{"compound": "orthorhombic Ca5Al2Sb6", "space_group": "Pbam, No. 55", "method": "r2SCAN+rVV10", "enthalpy of formation [eV/atom]": -0.9}